{"formula": "VCoNiPt", "sg": "Pmmm", "xc": "r2SCAN", "absolute local spin moment on V including SOC [μ_B]": 1.55, "absolute local spin moment on Co including SOC [μ_B]": 1.48, "absolute local spin moment on Ni including SOC [μ_B]": 0.27, "net spin moment μS from a spin-orbit calculation [μB per formula unit]": 0.09}
{"formula": "Ag2Zn5", "sg": "R-3m", "xc": "r2SCAN", "optical absorption per unit volume of a small spherical particle in water between 400 and 700 nm [μm²/μm³]": 9.0, "optical absorption per unit volume of a small spherical particle in water between 700 and 1350 nm [μm²/μm³]": 2.7}